Calculated properties

Measurements on bulk TiGe2 (Fddd) find a band gap of 0 eV (metallic, no gap). When the (0 0 1) surface plane of C54 TiGe2 [Fddd, No. 70] (6.5 Å thick film) is calculated with optB88-vdW, the calculated electronic band gap is 0.00 eV. We ran HSEsol on the (11-20) surface plane of Al3PAs2 [P3m1, No. 156] (9.9 Å thick film) and found that its valence band maximum below the vacuum level is 5.96 eV.